First-principles data

According to DD-RSH-CAM, Rb2SrCd2S4 (C2/m) has a theoretical lowest direct band-gap energy E$_{dir}$ of 3.629 eV. At the rev-vdW-DF2 level, Sn$_{2}$GeSi$_{5}$ (P$\bar{4}$2m, #111) shows a theoretical lowest direct band-gap energy E$_{dir}$ of 0.307 eV. According to Hartree-Fock, AgNCO (Cmcm) has a theoretical lowest direct band-gap energy E$_{dir}$ of 11.33 eV. According to r²SCAN, In2PbCl6 (R3) (on the lattice of In2PbBr6) has a theoretical lowest direct band-gap energy E$_{dir}$ of 3.323 eV. At the HISS level, Sn$_{5}$SSe$_{3}$Te (R3m, #160) (-0.75% [0001] uniaxial strain) (remark: doubtful: the cells may differ in a second way, such as a distortion that only some of them made, so their differences needn't come from the stated change) shows a theoretical lowest direct band-gap energy E$_{dir}$ of 0.417 eV. At the GW (G0W0@PBE) level, the mercury magnesium sulfide HgMgS$_{2}$ (P3m1, #156) shows a theoretical lowest direct band-gap energy E$_{dir}$ of 1.539 eV. According to LDA, Ba$_{2}$H$_{3}$Br (P$\bar{3}$m1, #164) (under +4.5% shear between [11$\bar{2}$0] and [1$\bar{1}$00]) has a theoretical lowest direct band-gap energy E$_{dir}$ of 2.140 eV. According to HSE06, NaPN$_{2}$ (Fd$\bar{3}$m, #227) has a theoretical lowest direct band-gap energy E$_{dir}$ of 1.623 eV. According to SCAN0, the zinc tin telluride Zn$_{3}$SnTe$_{4}$ (I$\bar{4}$2m, #121) has a theoretical lowest direct band-gap energy E$_{dir}$ of 2.330 eV. At the LDA level, weberite-type TaY$_{3}$O$_{7}$ (C222$_{1}$, #20) shows a theoretical lowest direct band-gap energy E$_{dir}$ of 3.605 eV. According to mBEEF, the indium scandium nitride In$_{2}$Sc$_{3}$N$_{5}$ (C2/m, #12) has a theoretical lowest direct band-gap energy E$_{dir}$ of 1.875 eV. At the B3LYP+SOC level, HgZn3Se4 (P-43m) (on the lattice of HgZn3S4) shows a theoretical lowest direct band-gap energy E$_{dir}$ of 2.036 eV. At the GW (G0W0@HSE06) level, the sodium indium titanium fluoride NaInTiF$_{6}$ (P312, #149) shows a theoretical lowest direct band-gap energy E$_{dir}$ of 6.551 eV. According to HSE06, CsSbTe$_{2}$ (R3m, #160) has a theoretical lowest direct band-gap energy E$_{dir}$ of 1.650 eV. At the AM05 level, Hf2ZrS6 (Cm) (+2% uniaxial strain along [100]) shows a theoretical lowest direct band-gap energy E$_{dir}$ of 1.060 eV. At the MVS level, GeBr$_{4}$ (I$\bar{4}$2m, #121) shows a theoretical lowest direct band-gap energy E$_{dir}$ of 4.233 eV. According to PBEsol, MgAgCl3 (P-31m) (+1.2% biaxial strain in the (11-20) plane) has a theoretical lowest direct band-gap energy E$_{dir}$ of 3.130 eV. According to HSE06, SnZrS$_{3}$Se (C2/m, #12) has a theoretical lowest direct band-gap energy E$_{dir}$ of 0.754 eV and an orientationally averaged effective hole mass (harmonic average) of 0.588 m0. At the DD-r2SCANH level, the calcium copper telluride CaCu$_{2}$Te$_{2}$ (P$\bar{3}$m1, #164) shows a theoretical lowest direct band-gap energy E$_{dir}$ of 2.063 eV. At the LC-ωPBE level, SrSiO3 (Pm-3m) (+1.5% uniaxial strain along [110]) shows a theoretical lowest direct band-gap energy E$_{dir}$ of 11.00 eV. According to r2SCAN+D3(BJ), PtSn$_{2}$S$_{3}$Se$_{3}$ (P3m1, #156) (under uniaxial strain of +2.4% in the [0001] direction, other dimensions fixed) has a theoretical lowest direct band-gap energy E$_{dir}$ of 1.426 eV. According to DD-r2SCANH, the thallium lead iodide TlPbI$_{3}$ (I4/mcm, #140) has a theoretical lowest direct band-gap energy E$_{dir}$ of 2.681 eV. When TlPbI3 (Cmcm) is measured, the band gap is 2.3 eV. According to r2SCAN+D3(BJ)-ATM, SnGa$_{3}$CN$_{3}$ (Pm, #6) has a theoretical lowest direct band-gap energy E$_{dir}$ of 1.100 eV. At the r2SCAN+SOC level, the cesium thallium chloride Cs$_{4}$TlCl$_{5}$ (I4, #79) shows a theoretical lowest direct band-gap energy E$_{dir}$ of 4.267 eV.